Simulation summary

Formula  System  Theory  Remark  Result
c-silicon  B_Si-In_Si associate, charge 0, C3v symmetry, local vibrational mode: the only one, 2-fold degenerate  RPBE at r²SCAN's lattice  the structure may be metastable in r2SCAN; the ground state's spin is unsure  harmonic wavenumber (64-site cell, one k-point) 672 cm-1
amorphous SiO2 with 4.1 OH/nm²  band of the scissor of CH2 bonded to C and N (mixed with the antisymmetric deformation of CH3 bonded to N; antisymmetric deformation of CH3 bonded to C; the lower in wavenumber of 2 such; one mode per cell) at the reacting site after the step O-H* + Hf(NEtMe)4 → O-Hf(NEtMe)3* + HNEtMe, simulation cell of 1.5 nm²  r²SCAN+rVV10  such values missed their lab check in r2SCAN+rVV10; one small patch, and a learned potential made the glass; the product may have lower forms  harmonic wavenumber 1462 cm-1; harmonic wavenumber with D in place of H 1053 cm-1